{"compound": "GeHfO8SiZr", "space_group": "No. 82", "system": "+1.6% biaxial strain parallel to (001), zero out-of-plane strain", "method": "PET-MAD-S 1.6+D3(BJ) (machine-learned potential)", "energy relative to the unstrained cell [meV/atom]": 9.791, "mean in-plane stress, positive in tension [GPa]": 9.433}
{"compound": "perovskite europium titanate", "space_group": "No. 221", "system": "+1.5% biaxial strain parallel to (001), zero out-of-plane strain", "method": "SevenNet-l3i5 (machine-learned potential)", "energy relative to the unstrained cell [meV/atom]": 6.828, "mean in-plane stress, positive in tension [GPa]": 5.744}
{"compound": "SiO2", "space_group": "P6222", "system": "+3% biaxial strain in the (0001) plane", "method": "non-SCC DFTB (tight binding)", "energy relative to the unstrained cell [meV/atom]": 10.02, "mean in-plane stress, positive in tension [GPa]": 4.130}
{"compound": "lead iron tantalate (Pb2FeTaO6)", "space_group": "No. 123", "system": "+2.4% isotropic strain within the (001) plane", "method": "r2SCAN", "remark": "not the ground state; doubtful", "energy relative to the unstrained cell [meV/atom]": 14.93, "mean in-plane stress, positive in tension [GPa]": 7.463}
{"compound": "BeSeTeZn", "space_group": "No. 25", "system": "+3.6% isotropic strain within the (100) plane", "method": "LDA", "energy relative to the unstrained cell [meV/atom]": 12.31, "mean in-plane stress, positive in tension [GPa]": 2.339}
{"compound": "Ta5TiC6", "space_group": "C2/m", "system": "+1.5% biaxial strain in the (001) plane", "method": "PET-MAD-S 1.6 (machine-learned potential)", "energy relative to the unstrained cell [meV/atom]": 5.960, "mean in-plane stress, positive in tension [GPa]": 5.819}
{"compound": "chromium trioxide (CrO3)", "space_group": "No. 40", "system": "-1.2% isotropic strain within the (001) plane", "method": "PBE+D3(BJ)", "energy relative to the unstrained cell [meV/atom]": 1.090, "mean in-plane stress, positive in tension [GPa]": -0.738}
{"compound": "Sc2GaAlN4", "space_group": "P3m1", "system": "+1.6% biaxial strain in the (0001) plane", "method": "PBEsol", "energy relative to the unstrained cell [meV/atom]": 4.474, "mean in-plane stress, positive in tension [GPa]": 3.526}
{"compound": "ordered Cd0.5Zn0.5O", "space_group": "No. 8", "system": "shear strain of +3.38% between the [010] and [100] directions", "method": "WC", "energy relative to the unstrained cell [meV/atom]": 0.769, "shear stress [GPa]": 0.517}
{"compound": "titanium vanadium oxide TiVO4", "space_group": "No. 109", "system": "+2.25% isotropic strain within the (001) plane", "method": "MACE-MPA-0 (machine-learned potential)", "energy relative to the unstrained cell [meV/atom]": 6.029, "mean in-plane stress, positive in tension [GPa]": 4.502}
{"compound": "Mg6S4SnTe3", "space_group": "No. 71", "system": "+1% biaxial strain parallel to (001), zero out-of-plane strain", "method": "PBEsol", "energy relative to the unstrained cell [meV/atom]": 1.887, "mean in-plane stress, positive in tension [GPa]": 1.381}
{"compound": "barium zirconium titanium oxide Ba2ZrTiO6", "space_group": "No. 225", "system": "+1.5% isotropic strain within the (001) plane", "method": "PET-OMat-S (machine-learned potential)", "energy relative to the unstrained cell [meV/atom]": 5.801, "mean in-plane stress, positive in tension [GPa]": 4.279}